Calculated properties

ordered Mg0.5Zn0.5O (P3m1), (11-20) surface plane, t_film = 8.2 Å; DFT-PBEsol; specific surface energy 1.2 J m⁻²